DFT results

At the r²SCAN+SOC level, neutral antisite gold on the yttrium sublattice in YAuBi2 (space group P4/mmm, #123) (32-atom cell, from the pure elements) shows an E_f of 2.8 eV.
According to PET-OMat-S (machine-learned potential), a neutral vacant selenium site (next to 2 Cu and 2 Rh) in Cu2RhSe4 (space group P2/m, #10) (28-atom cell, from the pure elements) has an E_f of 1.7 eV.
According to SOGGA, a neutral Y interstitial in YMo2Si2C (space group P4/mmm) (48-atom cell, from the pure elements) (remark: doubtful: it includes the strain energy of another functional's geometry) has an E_f of 3.8 eV.
At the DFT (r2SCAN) level, a neutral vacant aluminum site (14-fold site) in Fe2PtAl3 (space group P4/mmm, #123) (24-atom cell, from the pure elements) (remark: doubtful) shows an E_f of 3.0 eV.